DFT results

Q: What does optB88-vdW//r2SCAN+rVV10 give for the reaction O-H* + Hf(NMe2)4 → O-Hf(NMe2)3* + HNMe2 (Hf(NMe2)4 = tetrakis(dimethylamido)hafnium) at a full inhibitor layer of dichlorodimethylsilane (bound by SiMe2Cl2 + H* → SiC2H6Cl* + HCl; 2.8 per nm²), less one molecule per cell, on amorphous SiO2 with 4.1 OH per 100 Å² of surface (1.45 nm² cell) (remark: not checked against measurements; from a constrained structure, not a true saddle; one patch of a glass that a learned potential made; the slab has a lower form)?
A: The transition-state energy relative to the separated reactants is -0.99 eV and the energy barrier with respect to the adsorbed state is 0.11 eV.

Q: What does optB88-vdW//r2SCAN+rVV10 give for the reaction Mo(CO)6 → Mo(CO)5* + CO at a full inhibitor layer of CF3COOH (bound by CF3COOH + OH* → C2O2F3* + H2O; 3.6 per nm²), less one molecule per cell, on amorphous Al2O3 with 7.2 OH per nm² (1.11 nm² cell) (remark: not checked against measurements; one patch of a glass that a learned potential made; the slab has a lower form)?
A: The transition-state energy relative to the separated reactants is 0.46 eV, the energy barrier with respect to the adsorbed state is 1.62 eV, the ΔE_rxn (separated reactants → adsorbed products) is 0.14 eV and the reaction energy to the fully separated products, referenced to the separated reactants is 0.36 eV.

Q: What does r2SCAN+rVV10 give for the reaction HfCl4 → HfCl3* + Cl* at a full inhibitor layer of HCOOH (bound by HCOOH → CHO2* + ½ H2; 7.6 per nm²), less one molecule per cell, on bare Ru(0001) (1.57 nm² cell) (remark: not checked against measurements; a lower path may exist; from a constrained structure, not a true saddle; the inhibitors move aside, over an unknown barrier; the top may be a constrained point on the way into the layer)?
A: The transition-state energy relative to the separated reactants is -0.10 eV and the change in transition-state energy on inhibition, inhibited minus uninhibited, most favourable site on each surface is 2.72 eV.

Q: What does ωB97M-V//r2SCAN+rVV10 give for the reaction N-H* + HfCl4 → N-HfCl3* + HCl at a full inhibitor layer of 1,2-ethanedithiol (bound by ethanedithiol + NH2* → C2H5S2* + NH3; 3.4 per nm²) on amorphous Si3N4 with surface densities of 4.3 NH2 and 4.3 NH per nm² (1.16 nm² cell) (remark: not checked against measurements; from a constrained structure, not a true saddle; its edge-sharing tetrahedra may be unusually reactive; one patch of a glass that a learned potential made; the reference layer relaxed to a lower form; the slab has a lower form)?
A: The transition-state energy relative to the separated reactants is 0.79 eV, the energy barrier with respect to the adsorbed state is 2.10 eV and the change in transition-state energy on inhibition, inhibited minus uninhibited, most favourable site on each surface is 2.11 eV.

Task: estimate the r2SCAN+rVV10 result for the reaction [C5H7O2]* + HfCp(NMe2)3 → NMe2* + [C5H7O2]Hf(C5H5)(NMe2)2* (HfCp(NMe2)3 = (cyclopentadienyl)tris(dimethylamido)hafnium) at a full inhibitor layer of acetylacetone (enol) (bound by Hacac → C5H7O2* + ½ H2; 2.7 per nm²) on bare W(110) (1.48 nm² cell) (remark: not checked against measurements; from a constrained structure, not a true saddle).
Answer: transition-state energy relative to the separated reactants 3.84 eV and energy barrier with respect to the adsorbed state 4.65 eV